Calculated properties

According to r2SCAN meta-GGA, Y₆AgGe₂ in P6̄2m has an Y 4d PDOS per atom integrated over occupied states of 2.0, a centre of gravity of the occupied Y 4d states with respect to the Fermi energy of -1.52 eV, an Ag 4d PDOS per atom integrated over occupied states of 9.7, a centre of gravity of the occupied Ag 4d states with respect to the Fermi energy of -5.35 eV, a Ge 4s PDOS per atom integrated over occupied states of 1.4 and a centre of gravity of the occupied Ge 4s states with respect to the Fermi energy of -8.27 eV. At the r2SCAN meta-GGA level, V4GaAl4 in I4/mmm shows a R(450 nm) of 53 %, a R(550 nm) of 56 %, a R(633 nm) of 52 % and a R(650 nm) of 51 %. At the r2SCAN meta-GGA level, Co3S4 in C2/m shows an enthalpy of formation of -0.48 eV atom⁻¹. As measured, Co3S4 (Fd-3m) has a formation enthalpy of -358.99 kJ/mol, or -0.53152 eV/atom (298 K). At the r2SCAN meta-GGA level, WNi₅Pt₆ in Immm shows a Bader partial charge averaged over W sites of 1.36 e, a Bader partial charge averaged over Ni sites of 0.34 e and a Bader partial charge averaged over Pt sites of -0.51 e. According to r2SCAN+U, Cs₄UBr₇ in C2/m has a net spin moment of 0.25 μ_B/atom. According to HSE06 hybrid DFT, Ag4Bi3InS8 in R-3m has a calculated band gap including spin-orbit coupling of 0.07 eV. According to r2SCAN+rVV10, La₅Sb₄S in I4/m has an absorptive part of the interband relative permittivity at 3 eV of 9.9 and an absorptive part of the interband relative permittivity at 5 eV of 8.2. At the r2SCAN+SOC level, Ca₂ScSbO₆ in C2/m shows a VB spin splitting of 0.00 meV, a linear-in-k valence-band spin-splitting parameter of 0.00 eV Å, a conduction-band spin splitting of 0.00 meV and a spin-splitting parameter α of the conduction band of 0.00 eV Å. According to r2SCAN meta-GGA, La₃RuGa₂ in Pnma has a La 5d PDOS per atom integrated over occupied states of 2.1, a centre of gravity of the occupied La 5d states with respect to the Fermi energy of -1.71 eV, a La 4f PDOS per atom integrated over occupied states of 0.2, a centre of gravity of the occupied La 4f states with respect to the Fermi energy of -1.29 eV, a Ru 4d PDOS per atom integrated over occupied states of 7.3 and a centre of gravity of the occupied Ru 4d states with respect to the Fermi energy of -2.04 eV. At the r2SCAN+U+rVV10 shifted to the HSE06 gap level, KLiMnBr₆ in P312 shows a calculated absorption threshold measured from the band-gap energy of 0.19 eV, an optical absorption edge at 10 μm⁻¹ (direct transitions only) of 1.55 eV, a direct absorption coefficient at 589 nm of 20 per μm and a theoretical maximum power conversion efficiency of a 0.5 μm thick solar cell from direct absorption of 27.3 %. According to r2SCAN+rVV10, TbAl₃Cl₁₂ in P3₁12 has a rigidity modulus of 3.0 GPa, an elastic modulus of 8.1 GPa, a Poisson's ratio ν of 0.34, a mass per unit volume of 2.33 g/cm^3, an inverse volume compressibility of 8.4 GPa and a universal anisotropy of 0.65. At the r2SCAN meta-GGA level, V₂Pd₅Pt₄ in P2/m shows a net spin moment of 0.00 μ_B/atom. At the r2SCAN meta-GGA level, La2Pt6P3 in I41/amd shows a La-site V_zz of 4.93 ×10²¹ V/m², an electric field gradient asymmetry η at the lanthanum nucleus of 0.68, a magnitude of C_Q(La) of 24.6 MHz and a highest NQR transition frequency for La of 5.00 MHz. According to r2SCAN+rVV10, La₂InBi in Cmcm has a 11 component of the elastic stiffness tensor in Voigt notation of 86.8 GPa, a 12 component of the elastic stiffness tensor in Voigt notation of 29.2 GPa, a 13 component of the elastic stiffness tensor in Voigt notation of 46.2 GPa, a 22 component of the elastic stiffness tensor in Voigt notation of 87.8 GPa, a 23 component of the elastic stiffness tensor in Voigt notation of 21.7 GPa and a 33 component of the elastic stiffness tensor in Voigt notation of 85.2 GPa. At the r2SCAN meta-GGA level, ZrAuGa in P6̄m2 shows a Zr 4d PDOS per atom integrated over occupied states of 3.0, a centre of gravity of the occupied Zr 4d states with respect to the Fermi energy of -2.46 eV, an Au 5d PDOS per atom integrated over occupied states of 9.4, a centre of gravity of the occupied Au 5d states with respect to the Fermi energy of -5.63 eV, a Ga 4s PDOS per atom integrated over occupied states of 1.2 and a centre of gravity of the occupied Ga 4s states with respect to the Fermi energy of -7.18 eV. According to r2SCAN meta-GGA, the 193Ir Mössbauer spectrum of Sr₃IrN₃ in P6₃/m has a δ(Ir) relative to metallic Ir of 1.92 mm/s. According to r2SCAN meta-GGA, Y₃Cu₄Ga₄ in Immm has an absorptive part of the interband relative permittivity at 3 eV of 12 and an absorptive part of the interband relative permittivity at 5 eV of 9.3. At the r2SCAN meta-GGA level, Y₄Ni₄Bi₃Sb₅ in P4̄m2 shows an optical dielectric constant (real part, 633 nm) of 0.34 and an ε″(633 nm) of 9.9. At the r2SCAN+rVV10 level, TbUSe4 in C2/m shows a net non-4f magnetic moment of 0.00 μB per formula unit. At the r2SCAN meta-GGA level, LiCoGa₅ in P4/mmm shows a CIELAB lightness of 82, a CIELAB a* of 2, a b* of 0.00 and a CIE 1976 a,b chroma of 2. According to r2SCAN meta-GGA, ZrPtZn₂ in Cmcm has a magnitude of C_Q(Zn) of 8.35 MHz and a highest NQR transition frequency for Zn of 2.31 MHz. According to r2SCAN+rVV10, CeIBrF in R3m has a distance to the convex hull of 0.0 meV/atom, a cohesive energy of 4.83 eV atom⁻¹, a mass per unit volume of 5.35 g/cm^3 and a formation energy per atom including spin-orbit coupling of -2.775 eV atom⁻¹. At the r2SCAN meta-GGA level, ZrRhIr in P63/mmc shows a zirconium 4d density of states at the Fermi energy per eV per zirconium atom of 0.36, a rhodium 4d density of states at the Fermi energy per eV per rhodium atom of 0.54 and an iridium 5d density of states at the Fermi energy per eV per iridium atom of 0.61. According to r2SCAN meta-GGA, LaY₃ in Cmmm has a V/N of 34.4 A^3/atom.